DFT results

| formula | case | method | remark | result |
|---|---|---|---|---|
| interstitial O near the interface of Al2O3 on GaN(0001) | 3.8 Å into the amorphous Al2O3 from interface 1, the Ga face, (0001), of GaN against Al2O3, bonded to 2 Al + 1 Ga at charge 0, bonded to 2 Al + 1 Ga at charge -2 | HSE06 | one site in one model; a metastable level; includes a wider rearrangement of the stack; the defect moves or rebonds away from this site; this method missed its lab check | (-1/-2) charge transition level above the VBM of GaN 0.57 eV; trap level (-1/-2) below EC of GaN 2.64 eV; -1/-2 trap level above the valence band edge of amorphous Al2O3 1.11 eV; (-1/-2) charge transition level below the CBM of amorphous Al2O3 4.32 eV |
| gallium vacancy near the interface of SiO2 with the two polar faces of GaN | GaN (0001) Ga-face against SiO2, interface 1, 3.3 Å into GaN, site bonded to 4 N | HISS | one site in one model; the defect moves or rebonds away from this site; not converged with the cell's size; the same calculation in HSE06 missed its lab check | (+4/+3) charge transition level above the VBM of GaN 0.20 eV |
| N vacancy near the interface of Si3N4 on the polar faces of GaN | 5.1 Å from the Ga-face GaN (0001) interface (interface 1) into the amorphous Si3N4 | HISS | one site in one model; a metastable level in HSE06; includes a wider rearrangement of the stack; the carrier is trapped on other atoms nearby; the same calculation in HSE06 missed its lab check | (+2/+1) charge transition level above the VBM of GaN 1.01 eV |
| oxygen vacancy near the interface of (0001)-oriented GaN with Al2SiO5 | Ga-face (0001) GaN/a-Al2SiO5 interface 1, site 2.6 Å into the Al2SiO5, bonded to 2 Si | r2SCAN | one site in one model; a metastable level in HSE06; a nearby site is lower; a lower state of another sort isn't counted; not converged with the cell's size; the same calculation in HSE06 missed its lab check | (+1/0) charge transition level above the VBM of GaN 1.61 eV |
| a Ga vacancy near the interface of HfO2 on GaN(0001) | 3.5 Å into the GaN from interface 1, the Ga face, (0001), of GaN against HfO2, at a site bonded to 4 N | TASK | one site in one model; a metastable level in HSE06; a broken-symmetry spin state; the same calculation in HSE06 missed its lab check | (0/-1) charge transition level above the VBM of GaN 0.38 eV |
| V_Al near the Al0.25Ga0.75N/GaN(0001) interface, with the Al0.25Ga0.75N pseudomorphic | 1.0 Å into the Al0.25Ga0.75N from interface 2, the N-face (000-1) of GaN against Al0.25Ga0.75N, site bonded to 4 N | TASK | one site in one model; the same calculation in HSE06 missed its lab check | (0/-1) charge transition level above the VBM of GaN 0.89 eV; (-1/-2) charge transition level above the VBM of GaN 1.26 eV; (-2/-3) charge transition level above the VBM of GaN 1.69 eV |